{"formula": "inward diffusion of H at the Al/Ru-terminated RuAl(110) surface", "case": "1.3 H atoms/nm², from its most stable site on the surface to that up to 2.15 Å deep", "xc": "rev-vdW-DF2", "remark": "not checked against measurements", "overall energy barrier without zero-point correction [eV]": 1.01, "zero-point energy correction to the barrier [eV]": -0.03, "pre-exponential factor at 300 °C [s⁻¹]": 8.4e+12}
{"formula": "outward diffusion of N at the stepped Ir(211) surface", "case": "the most weakly bound atom of an adsorbed layer of 9.6 N atoms/nm² (7 per cell), with the others left on the surface, from its most stable site up to 2.15 Å deep to that on the surface", "xc": "RPBE on rescaled rev-vdW-DF2 geometries", "remark": "not checked against measurements", "overall energy barrier without zero-point correction [eV]": 0.50}
{"formula": "β-Si₃N₄(0001) with mixed NH₂ (6.0 per nm²) and NH (6.0 per nm²) termination", "case": "reaction N-H* + Ni(acac)2 → N-Ni(acac)* + Hacac (first ligand exchange), 1.50 nm² supercell", "xc": "r2SCAN+rVV10", "remark": "this method missed its lab check on barriers; a spin crossing wasn't calculated; the path ends above the lowest product, and the step's own rise may be far lower", "effective energy barrier including the desorption step (largest climb from any state to any later state) [eV]": 2.33}
{"formula": "hydroxylated α-cristobalite SiO₂(101) (4.9 OH/nm², single silanols)", "case": "etch step (*CH2)(*O)2SiF + HF(g) + NH3(g) → (*CH2)(*O)SiF2 + *OH + NH3(g) (HF breaking the Si-O back bond, with NH3 as the proton's relay; CH2 in place of one of the site's O neighbours), cell area 1.63 nm²", "xc": "rev-vdW-DF2//r2SCAN+rVV10", "remark": "r2SCAN+rVV10 missed its lab check on barriers; a better way to the gas may need less; a higher saddle may lie on the way; a proton is already shared or passed in the adsorbed state", "overall Ea (max. rise from any state to a later one, incl. desorption) [eV]": 2.05}
{"formula": "OH-covered a-InGaZnO₄ with 6.9 OH nm⁻²", "case": "reaction O-H* + O-SiH2(NEt2)* → (O)2SiH2* + HNEt2 (later ligand exchange; following O-H* + SiH2(NEt2)2 → O-SiH2(NEt2)* + HNEt2; the grafted Si is bonded to one O of the surface), 1.16 nm² supercell", "xc": "rev-vdW-DF2//r2SCAN+rVV10", "remark": "r2SCAN+rVV10 missed its lab check on barriers; may be largely strain; one patch of a glass that a learned potential made; the path ends above the lowest product, and the step's own rise may be far lower", "effective energy barrier including the desorption step (largest climb from any state to any later state) [eV]": 1.49}
{"formula": "Cl-covered monoclinic HfO₂(1̄11), 9.2 Cl atoms/nm²", "case": "ligand transfer Cl* + H(Me2amd) → Me2amd* + HCl (Me2amd = N,N'-dimethylacetamidinate), which hands Me2amd to a top Hf atom (originally bonded to 4 O and 3 Cl), 1.31 nm² supercell", "xc": "rev-vdW-DF2//r2SCAN+rVV10", "remark": "r2SCAN+rVV10 missed its lab check on barriers; a lower path may exist; a surface atom is also pulled from its site; includes a rearrangement after desorption; includes the strain of a crowded layer; the saddle may be that of another motion", "overall activation barrier including product desorption (maximum energy increase from any state to a subsequent one) [eV]": 2.15}
{"formula": "GaF₃(011̄2) surface at its five-coordinated site", "case": "ligand transfer F* + SiCl4 → Cl* + SiFCl3, which hands Cl to a top Ga atom (originally bonded to 5 F), 2.01 nm² supercell", "xc": "HSE06-D3(BJ)//r2SCAN+rVV10", "remark": "r2SCAN+rVV10 missed its lab check on barriers; a more strongly bound state lies off this path", "overall activation barrier including product desorption (maximum energy increase from any state to a subsequent one) [eV]": 0.39}
{"formula": "inward diffusion of H at the Al-terminated γ-TiAl(110) surface", "case": "indices of the four-atom cell, the most weakly bound atom of an adsorbed layer of 10.2 H atoms/nm² (7 per cell), with the others left on the surface, from its most stable site on the surface to that up to 2.15 Å deep", "xc": "RPBE on rescaled rev-vdW-DF2 geometries", "remark": "not checked against measurements", "overall energy barrier without zero-point correction [eV]": 1.12}